Calculated properties

[r²SCAN with HSE06 band edges] zinc blende BN, Au_i, chemical potentials referenced to the elemental phases (remark: a lower state may be missing; not converged with the cell's size; the guest may have taken a host atom's site; not checked against measurements): formation energy with Fermi level in mid gap = 20.79 eV, most stable charge with Fermi level in mid gap = 1 e
[DFT (r2SCAN)] amorphous Ga-Zn mixed oxide with a molar Ga-to-Zn ratio of 1:1, O atom (bonded to 2 Ga and 1 Zn; 2.93 Å from the defect) at an O vacancy holding one H (charge +1; as H on metal; the missing O was bonded to 1 Ga and 3 Zn; nearest metals Zn at 2.0 Å, Zn at 2.0 Å, Ga at 2.1 Å, Zn at 2.1 Å and Ga at 3.2 Å) (remark: such values missed their lab check; a learned potential made the glass): quadrupole coupling C_Q of ¹⁷O = 4.52 MHz, field-gradient asymmetry η = 0.52
[DFT-PBEsol] wurtzite GaN co-doped with Li (4.17% of cation sites) and Ta (4.17% of cation sites), fully relaxed Ga44Li2Ta2N48 supercell, one special quasi-random structure (remark: not checked against measurements): static permittivity perpendicular to c (at fixed strain) = 10.62, static permittivity along c (at fixed strain) = 12.10
[DFT (LDA)] tetragonal phase of ZrO2 (space group P42/nmc) with N and Cl substituted on 1.56% and 1.56% of the anion sites, respectively, unstrained Zr32O62NCl supercell (remark: not checked against measurements): shortest edge of the pseudocubic cell = 5.059 Å, middle edge of the pseudocubic cell = 5.064 Å, longest edge of the pseudocubic cell = 5.154 Å
[r²SCAN with half a core hole] amorphous In-Ga-Zn oxide (In:Ga:Zn = 3:2:1), O atom (neighbours Ga at 1.80 Å (which has 4 O), Ga at 1.88 Å (5 O), Ga at 1.96 Å (6 O)), defect-free, quenched sample 2, 1 eV broadening, energy scale calibrated to ZnO's measured peak (remark: such values missed their lab check; a learned potential made the glass): onset of the O K-edge absorption (where the cross-section reaches 0.25 Mb) = 533.06 eV, centroid of the O K-edge absorption (over 528 to 548 eV) = 539.44 eV, peak energy of the O K-edge absorption (1st of 4 peaks) = 536.0 eV, peak energy of the O K-edge absorption (2nd of 4 peaks) = 537.9 eV, peak energy of the O K-edge absorption (3rd of 4 peaks) = 541.2 eV, peak energy of the O K-edge absorption (4th of 4 peaks) = 544.7 eV
[DFT (LDA)] layered hexagonal Al0.75Sc0.25N (held flat) where O fills 6.25% of the anion sites and compensating vacancies fill 2.08% of the cation sites, epitaxial constraint: wurtzite-phase (0001), biaxial strain -1%, single quasirandom configuration, Al35Sc12N45O3 (remark: not checked against measurements): lattice constant a = 3.171 Å, lattice constant c = 4.441 Å
[ωB97X-D3(BJ)] gas-phase reaction Mo(cyclo[CH2CHCHCHCHCHCH])(CO)2 + Si(NH2)(OSiH3)3 → MoH(NHSi(OSiH3)3)(cyclo[CH2CHCHCHCHCHCH])(CO)2, second reactant: a molecular model of an amino group on oxide; surface modeled: silicon oxynitride: Hirshfeld charge on the Mo in the first reactant = 0.37 e, H-N distance (reacting bond in the second reactant) = 1.01 Å, H-N Mayer bond order (reacting bond in the second reactant) = 0.93
[r²SCAN on r²SCAN+rVV10 geometries] 2H-WS2:Fe (P63/mmc, [Fe] = 7.7×10²⁰ cm⁻³, 4.17% of W sites), bulk layered structure, periodic neutral dopants, host r2SCAN+rVV10 lattice, Wyckoff site symmetry -6m2, SOC off (remark: not checked against measurements; another form is close in energy, and other methods may prefer it): shift of the conduction band edge on doping (aligned at the host's cores) = 0.032 eV, spectral weight kept by the conduction band edge = 82 %, share of the conduction band edge on Fe = 7.3 %, spin splitting of the conduction band edge (minority minus majority) = -0.119 eV
[DFT (r2SCAN)] Mo3Si (space group Pm-3n, cubic), He_i, another low-energy site, He coordinated by 3 Mo and 1 Si, 1.66 Å from the closest ideal Si lattice site (remark: not checked against measurements): relative energy (above r2SCAN's most stable site, which has He next to 3 Mo and 2 Si; without zero-point energy) = 0.23 eV
[finite-field PBEsol] hydroxylated α-cristobalite SiO2(101) (single silanols, 4.9 OH/nm²), those unreacted O-H bonds that were held in place (5 per cell) around the step O-HfCl3* + H2 → O-HfHCl2* + HCl (earlier: HfCl4 binds at O-H and loses Cl as HCl), A_cell = 1.6 nm² (remark: not checked against measurements; the product may have lower forms; each bond is taken as a local mode): summed infrared intensity of their stretches (after the step, field normal to the surface) = 167 km/mol
[harmonic transition-state theory on RPBE//rev-vdW-DF2] the reaction Ru(CH2CHCHCH2)(PhEt)* → Ru(CH2CHCHCH)(PhEt)* + H* on Ru(10-11), PhEt: ethylbenzene (remark: an adsorbate's ring lies on the surface, and has nearly left its metal): log10 of the forward rate constant in s⁻¹ (200 °C) = 10.0, log10 of the forward rate constant in s⁻¹ (300 °C) = 10.5, log10 of the forward rate constant in s⁻¹ (400 °C) = 10.9
[rev-vdW-DF2//r²SCAN+rVV10] adsorbed CF2 on Ge(111):Cl with every surface Ge site bearing one Cl, intact molecule, surface coverage 0.80 nm^-2 (remark: not checked against measurements; at best metastable, as a reacted form is lower in r2SCAN+rVV10): adsorption energy (negative if bound) = -0.12 eV